First-principles data

Task: estimate the r2SCAN+rVV10 result for CsInTe3 (cesium indium telluride) in P21/c.
Answer: formation energy -0.7 eV per atom

Task: estimate the r2SCAN+U result for CsW2Cl7 (cesium tungsten chloride) in P42/mmc.
Answer: density 4.68 g/cm³

Q: What does r²SCAN give for IrTcF8 in C2/c?
A: The formation energy is -1.9 eV per atom.

Task: estimate the r2SCAN+D4 result for Br3H4NSi in R3c.
Answer: formation energy -0.5 eV per atom

Q: What does HSE give for Cs6Cd2O5 in C2/m?
A: The calculated band gap is 2.6 eV.

Q: What does an optimally tuned hybrid with spin-orbit coupling give for NaYCdO3 (sodium yttrium cadmium oxide) in C2/m?
A: The calculated band gap is 4.4 eV.

Task: estimate the r²SCAN result for Gd2BeO4 in P21/c.
Answer: largest atomic moment 6.86 μB, magnetisation 0.00 T and lead of parallel spins over the best other order -2 meV per magnetic atom

Task: estimate the r2SCAN+U result for La4Co2O9 in P2.
Answer: calculated band gap 1.5 eV